When LaTi2AlC (P4/mmm) is calculated with DFT-PBEsol (remark: doubtful: the cell and its end members may not have kept one structure), the mixing energy relative to Ti₃AlC and La₃AlC in the Pm3̄m structure is 335.4 meV/atom.